First-principles data

Ga5P4Sb in R3m by DFT-r2SCAN (remark: without LO-TO splitting) → highest zone-center phonon frequency 379 cm⁻¹